{"formula": "the reaction PO* → O* + P* on Ru(0001)", "xc": "RPBE//rev-vdW-DF2", "remark": "not checked against measurements", "reaction energy (each species adsorbed separately) [eV]": -0.45}